Simulation summary

PET-OMat-S (machine-learned potential) gives AlVO4 (space group F-43m) a polycrystalline shear modulus in the Voigt-Reuss-Hill approximation of 25.13 GPa, a VRH-averaged elastic modulus E of 69.32 GPa, a C11 of 116.4 GPa, a C12 of 85.55 GPa, a C44 of 34.82 GPa and a ν (Hill average) of 0.380.